DFT results

T′-phase Sm2CuO4
functional: r2SCAN and HSE06
highest polar longitudinal frequency: 649 cm-1

BaCaCuO3 in C2/m
functional: r2SCAN and HSE06
highest polar longitudinal frequency: 610 cm-1

HgBeTe2 in P-4m2
functional: r2SCAN and r2SCAN+rVV10
highest polar longitudinal frequency: 452 cm-1

β-K2CO3
functional: r²SCAN
highest polar longitudinal frequency: 1513 cm-1

SrFeTi(PO4)3 in R3c
functional: r2SCAN+U and HSE06
remark: has imaginary modes
highest polar longitudinal frequency: 1243 cm-1

Ba2LaInSe4 in P2/m
functional: r2SCAN and r2SCAN+rVV10
highest polar longitudinal frequency: 184 cm-1

InGaTe3 in Cc
functional: r2SCAN and r2SCAN+rVV10
highest polar longitudinal frequency: 228 cm-1

Mg3MnO2(BO3)2 in C2/m
functional: r2SCAN+U and HSE06
highest polar longitudinal frequency: 1519 cm-1

BaAl2O(BO3)2 in R32
functional: r²SCAN
highest polar longitudinal frequency: 1407 cm-1

BaV4O9 in P2/c
functional: r2SCAN+U and PBEsol+U
highest polar longitudinal frequency: 1001 cm-1

SrTa4O11 in P6322
functional: r²SCAN
highest polar longitudinal frequency: 894 cm-1

Ba2(C3O3N3)(OCN) in P-1
functional: r²SCAN
highest polar longitudinal frequency: 2267 cm-1

La2WO6 in P212121
functional: r²SCAN
highest polar longitudinal frequency: 819 cm-1

HgCdAsBr in Pmma
functional: r2SCAN and r2SCAN+rVV10
highest polar longitudinal frequency: 253 cm-1

Sr4CuZnW2O12 in P4/m
functional: r2SCAN and HSE06
highest polar longitudinal frequency: 775 cm-1

RbLiO in Pnma
functional: r²SCAN
highest polar longitudinal frequency: 681 cm-1